[HSE06] ordered HfS0.5Se1.5, neutral selenium monovacancy (site 2 of 3) in a sheet, supercell size: 36 atoms (remark: doubtful): net spin moment of the cell = 0.000 μB
[PBEsol] strontium orthostannate (space group P42/ncm), iridium incorporated on the tin sublattice, site fraction 1/4: net spin moment of the cell = 1 μB, largest spin moment on one atom = 0.491 μB
[LDA] strontium bismuth oxide (Sr2Bi2O5) (space group Pnma), germanium incorporated on the bismuth sublattice (site 1 of 2), site fraction 1/8: net spin moment of the cell = 0.996 μB, largest spin moment on one atom = 0.434 μB
[PBEsol] potassium aluminum sulfide (KAlS2) (space group C2), neutral potassium interstitial, supercell size: 32 atoms (remark: doubtful): net spin moment of the cell = 0.258 μB, largest spin moment on one atom = 0.013 μB
[AM05] Cd2Mg2S3Se (space group Cm), neutral magnesium monovacancy (next to 3 S and 1 Se), supercell size: 32 atoms (remark: doubtful: the moment doesn't fit the electron count, so bands are partly filled on this k-mesh): net spin moment of the cell = 1.775 μB, largest spin moment on one atom = 0.267 μB
[r2SCAN+D3(BJ)-ATM] lithium scandium niobium oxide (LiSc2NbO6) (space group R3), titanium incorporated on the niobium sublattice, site fraction 1/4: net spin moment of the cell = 1 μB
[r2SCAN+D3(BJ)] In7NP6 (space group Imm2), neutral indium monovacancy (site 3 of 4), supercell size: 28 atoms (remark: doubtful: the moment doesn't fit the electron count, so bands are partly filled on this k-mesh): net spin moment of the cell = 1.667 μB, largest spin moment on one atom = 0.803 μB
[GAM] CuAlSnSe4 (space group Imma), Ni substituting for Cu, 1 in 4 (remark: doubtful: the moment doesn't fit the electron count, so bands are partly filled on this k-mesh): net spin moment of the cell = 1.11 μB, largest spin moment on one atom = 0.798 μB
[mTASK] Ba2SeH2 (space group P-3m1), neutral hydrogen monovacancy, supercell size: 30 atoms: net spin moment of the cell = 1 μB, largest spin moment on one atom = 0.029 μB
[r2SCAN+D3(BJ)-ATM] potassium silver chloride (KAgCl3) (space group C2/c), neutral silver interstitial, supercell size: 30 atoms (remark: doubtful): net spin moment of the cell = 1 μB
[PBEsol] KOsOBr4, Na substituting for K in a sheet, 1 in 4 (remark: doubtful: the cells may be in different spin or electronic states, so their differences needn't come from the stated change): net spin moment of the cell = 0.897 μB
[PBEsol] GdNbO4 (space group C2/c), Pt substituting for Nb, 1 in 4: net spin moment of the cell = 29 μB, largest spin moment on one atom = 6.875 μB
[vdW-DF-C09] IGZO (space group R3m), selenium incorporated on the gallium sublattice, site fraction 1/4: net spin moment of the cell = 1 μB, largest spin moment on one atom = 0.497 μB
[HSEsol] yttrium cobalt carbide (YCoC) (space group P42/mmc), oxygen incorporated on the carbon sublattice, site fraction 1/8 (remark: doubtful): net spin moment of the cell = 13.39 μB
[r2SCAN] Ag2HgSiS2Se2 (space group C2), Sb substituting for Se, 1 in 8 (remark: doubtful): net spin moment of the cell = 0.333 μB, largest spin moment on one atom = 0.080 μB
[r2SCAN] AcCsSSe (space group R3m), neutral interstitial hydrogen, supercell size: 28 atoms (remark: doubtful): net spin moment of the cell = 1 μB
[PBEsol] cesium rubidium gold phosphide (CsRbAuP) (space group P21/m), neutral rubidium monovacancy, supercell size: 32 atoms (remark: doubtful: the moment doesn't fit the electron count, so bands are partly filled on this k-mesh): net spin moment of the cell = 0.750 μB, largest spin moment on one atom = 0.061 μB
[r2SCAN+D3(BJ)] aluminum nitride (space group F-43m), hafnium incorporated on the aluminum sublattice, 3.7% Hf substitution (remark: doubtful): net spin moment of the cell = 0.333 μB, largest spin moment on one atom = 0.020 μB
[r2SCAN+rVV10] Mg3CdZn2O6 (space group Pmm2), Cu substituting for Zn (site 1 of 2), 1 in 8: net spin moment of the cell = 1 μB, largest spin moment on one atom = 0.676 μB
[PBEsol] ordered Sn0.75Si0.25O2 (space group Immm), neutral tin monovacancy (site 1 of 2), supercell size: 36 atoms: net spin moment of the cell = 4 μB, largest spin moment on one atom = 0.547 μB
[r2SCAN] MnAc2O2Se2 (space group P-1), neutral oxygen interstitial, supercell size: 28 atoms: net spin moment of the cell = 0.000 μB, largest spin moment on one atom = 4.127 μB
[r2SCAN] wolframite-type ScTaO4 (space group P2/c), V substituting for Sc, 1 in 4: net spin moment of the cell = 2 μB, largest spin moment on one atom = 1.654 μB
[B1WC] HCoO2 (space group R-3m), neutral hydrogen monovacancy, supercell size: 64 atoms: net spin moment of the cell = 1 μB
[PBEsol] lutetium aluminum oxide (Lu3AlO6) (space group R-3), neutral lutetium interstitial, supercell size: 40 atoms: net spin moment of the cell = 1 μB, largest spin moment on one atom = 0.109 μB